Calculated properties

gaseous Zr(vinyl)(OMe)2 (name: dimethoxo(vinyl)zirconium) was studied in ωB97M-V//ωB97X-D3(BJ) (remark: not checked against measurements; a ground state's spin is unsure), where its adiabatic EA (anion rearranges during geometry optimization) equals 0.17 eV.

gaseous ReF4 (name: rhenium tetrafluoride) was studied in CCSD(T)//ωB97X-D3(BJ) (remark: not checked against measurements; a ground state's spin is unsure), where its adiabatic electron affinity (AEA) equals 3.13 eV and its vertical photodetachment energy of the anion equals 3.25 eV.

gaseous NO (name: nitric oxide) was studied in CCSD(T)//ωB97X-D3(BJ), where its adiabatic electron affinity (AEA) equals 0.01 eV.

gaseous ZnEt2(PMe3) (name: diethyl(trimethylphosphine)zinc) was studied in PBE0-D3(BJ)//ωB97X-D3(BJ) (remark: not checked against measurements; the ion is at best metastable; a dipole-bound anion wouldn't show in this basis), where its EA_ad (anion is a loosely bound fragment complex) equals -0.55 eV.

Within CCSD(T)//ωB97X-D3(BJ), gaseous Ni(C2H4) (name: (ethylene)nickel) (remark: not checked against measurements; more diffuse functions might bind the anion more) is found to have an adiabatic electron affinity (AEA) of 0.31 eV and a vertical photodetachment energy of the anion of 0.29 eV.

gaseous BO2 (name: boron dioxide) was studied in ωB97M-V//ωB97X-D3(BJ), where its adiabatic electron affinity (AEA) equals 4.36 eV.

gaseous Mo(NH3) (name: amminemolybdenum) was studied in CCSD(T)//ωB97X-D3(BJ) (remark: not checked against measurements; a ground state's spin is unsure; the ion is at best metastable), where its adiabatic electron affinity (AEA) equals 0.45 eV.

Within PBE0-D3(BJ)//ωB97X-D3(BJ), gaseous Zn(NH2)2 (name: diamidozinc) (remark: not checked against measurements; the ion is at best metastable) is found to have an adiabatic electron affinity (AEA) of -0.19 eV and a vertical photodetachment energy of the anion of 0.50 eV.

gaseous ZrEtCl2 (name: dichloro(ethyl)zirconium) was studied in r2SCAN-D4//ωB97X-D3(BJ) (remark: not checked against measurements; a ground state's spin is unsure), where its adiabatic EA (anion rearranges during geometry optimization) equals 0.90 eV and its vertical detachment energy of the isomerized anion equals 1.06 eV.

Within ωB97M-V//ωB97X-D3(BJ), gaseous ZrBr3 (name: zirconium tribromide) (remark: not checked against measurements; a ground state's spin is unsure) is found to have an adiabatic electron affinity (AEA) of 1.55 eV and a vertical photodetachment energy of the anion of 1.80 eV.

Within PBE0-D3(BJ)//ωB97X-D3(BJ), gaseous Co(CO)(NO)(N2) (name: carbonyl(dinitrogen)(nitrosyl)cobalt) (remark: not checked against measurements; the double hybrid and the other functionals disagree) is found to have an adiabatic electron affinity (AEA) of 1.50 eV and a vertical photodetachment energy of the anion of 1.78 eV.

Within ωB97M-V//ωB97X-D3(BJ), gaseous Rh(O)H (name: hydridooxorhodium) (remark: not checked against measurements; a ground state's spin is unsure) is found to have an adiabatic electron affinity (AEA) of 1.75 eV and a vertical photodetachment energy of the anion of 1.82 eV.

gaseous SF6 (name: sulfur hexafluoride) was studied in CCSD(T)//ωB97X-D3(BJ), where its adiabatic electron affinity (AEA) equals 1.05 eV.

gaseous RhBr4 (name: rhodium tetrabromide) was studied in PBE0-D3(BJ)//ωB97X-D3(BJ) (remark: not checked against measurements; a ground state's spin is unsure), where its adiabatic electron affinity (AEA) equals 4.40 eV and its vertical photodetachment energy of the anion equals 4.69 eV.

Within ωB97M-V//ωB97X-D3(BJ), gaseous CHF2CH2CF2 (remark: not checked against measurements) is found to have an adiabatic electron affinity (AEA) of 1.31 eV.

gaseous InCl(NSi2H6) (name: chloro(disilylamido)indium) was studied in ωB97M-V//ωB97X-D3(BJ) (remark: not checked against measurements), where its adiabatic electron affinity (AEA) equals 3.27 eV.